Task: estimate the r2SCAN+rVV10 result for a slab model of the monoclinic ZrO2 (001) surface (P21/c, free-standing, 6 cation layers) (with 1 × (3 O replaced by 2 N) on each face per 27 Å² cell) (remark: not checked against measurements).
Answer: vertical distance from cation layer 1 to cation layer 2, counted from the surface and averaged over the upper and lower faces 2.434 Å, vertical distance from cation layer 2 to cation layer 3, counted from the surface and averaged over the upper and lower faces 2.619 Å and vertical distance from cation layer 3 to cation layer 4, counted from the surface and averaged over the upper and lower faces 2.641 Å

Q: What does r2SCAN+rVV10 give for a free-standing (101) film of 5 cation layers cut from monoclinic (P21/c) Hf0.5Zr0.5O2 (Hf and Zr in alternate planes, bare) (remark: not checked against measurements)?
A: The interlayer spacing between cation layers 1 and 2 (numbered from the surface with the higher vacuum level) is 1.357 Å, the interlayer spacing between cation layers 2 and 3 (numbered from the surface with the higher vacuum level) is 1.861 Å, the interlayer spacing between cation layers 3 and 4 (numbered from the surface with the higher vacuum level) is 2.059 Å and the interlayer spacing between cation layers 4 and 5 (numbered from the surface with the higher vacuum level) is 1.149 Å.

Q: What does r2SCAN+rVV10 give for a slab model of the monoclinic HfO2 (-111) surface (P21/c, free-standing, 5 cation layers) (at +3% biaxial strain, bare) (remark: not checked against measurements)?
A: The vertical distance from cation layer 1 to cation layer 2, counted from the surface and averaged over the upper and lower faces is 3.083 Å and the vertical distance from cation layer 2 to cation layer 3, counted from the surface and averaged over the upper and lower faces is 3.071 Å.